{"compound": "LiCuInAlTeS3", "space_group": "P1", "method": "HSE06 hybrid DFT", "volume [Å³/atom]": 22.7}
{"compound": "Ga2Al4N3As3", "space_group": "Cm", "method": "HISS", "volume [Å³/atom]": 15.8}
{"compound": "Heusler VRu2Si", "system": "at 5 gigapascals", "method": "SevenNet-0 (machine-learned potential)", "remark": "not the ground state", "volume [Å³/atom]": 12.9}
{"compound": "NiCoS2", "space_group": "P-4m2", "system": "uniaxial [100] strain of +1.5%", "method": "rVV10", "volume [Å³/atom]": 16.7}